1. Zr4Hf4Sc (I4/mmm): r²SCAN n(Sc 3d) per atom summed over filled states 1.7, Sc 3d-band center vs. EF (occupied states) -1.19 eV, n(Hf 5d) per atom summed over filled states 3.0, Hf 5d-band center vs. EF (occupied states) -1.51 eV, n(Zr 4d) per atom summed over filled states 3.2, Zr 4d-band center vs. EF (occupied states) -1.34 eV
2. Ni7Ca2P4 (Pmn21): r²SCAN n(Ni 3d) per atom summed over filled states 8.9, Ni 3d-band center vs. EF (occupied states) -2.31 eV, n(P 3p) per atom summed over filled states 4.1, P 3p-band center vs. EF (occupied states) -4.88 eV
3. GaMg4 (Imma): r²SCAN n(Ga 4s) per atom summed over filled states 1.7, Ga 4s-band center vs. EF (occupied states) -6.15 eV, n(Ga 4p) per atom summed over filled states 3.6, Ga 4p-band center vs. EF (occupied states) -2.60 eV
4. AmAg5Ba2S6 (C2/m): r²SCAN n(Ag 4d) per atom summed over filled states 9.8, Ag 4d-band center vs. EF (occupied states) -3.85 eV, n(Ba 5p) per atom summed over filled states 6.0, Ba 5p-band center vs. EF (occupied states) -12.95 eV, n(Am 6d) per atom summed over filled states 2.1, n(Am 5f) per atom summed over filled states 6.4
5. C8H6Br2O4 (P21/c): r2SCAN+rVV10 n(Br 4p) per atom summed over filled states 5.0, barycentre of the filled part of the Br 4p band referenced to the valence band edge Ev -2.64 eV
6. FrYB4H16 (I41/a): r²SCAN n(Y 4d) per atom summed over filled states 1.6, barycentre of the filled part of the Y 4d band referenced to the valence band edge Ev -1.80 eV, n(B 2p) per atom summed over filled states 2.7, barycentre of the filled part of the B 2p band referenced to the valence band edge Ev -0.79 eV, n(H 1s) per atom summed over filled states 1.0, barycentre of the filled part of the H 1s band referenced to the valence band edge Ev -1.97 eV
7. C15H18ClIN2O2Pt (P-1): r2SCAN+rVV10 n(C 2p) per atom summed over filled states 2.8, barycentre of the filled part of the C 2p band referenced to the valence band edge Ev -5.01 eV, n(O 2p) per atom summed over filled states 4.4, barycentre of the filled part of the O 2p band referenced to the valence band edge Ev -3.91 eV, n(I 5p) per atom summed over filled states 5.5, barycentre of the filled part of the I 5p band referenced to the valence band edge Ev -0.42 eV
8. C11H9N3O2 (P21): r2SCAN+rVV10 n(C 2p) per atom summed over filled states 2.6, barycentre of the filled part of the C 2p band referenced to the valence band edge Ev -5.17 eV, n(H 1s) per atom summed over filled states 0.6, barycentre of the filled part of the H 1s band referenced to the valence band edge Ev -6.62 eV, n(O 2p) per atom summed over filled states 4.6, barycentre of the filled part of the O 2p band referenced to the valence band edge Ev -3.66 eV